Task: estimate the HSE06 result for the point defect Pt_Al in cubic aluminum antimonide (remark: spin-orbit coupling matters here, and is left out; less sure for a partly filled d or f shell).
Answer: charge-state transition level (0/+) referenced to the VBM 0.27 eV, donor ionization energy (0/+) 1.49 eV, acceptor ionization energy (-/0) 0.67 eV, charge-state transition level (-/0) under the CBM 1.09 eV, charge-state transition level (2-/-) referenced to the VBM 1.23 eV and charge-state transition level (2-/-) under the CBM 0.53 eV

Task: estimate the HSE06 result for Cu substituting for B in cubic BN (net spin 2 μB at charge 0 and 1 μB at charge -1, in a metastable form at charge 0).
Answer: acceptor ionization energy (-/0) 1.86 eV and charge-state transition level (-/0) under the CBM 3.93 eV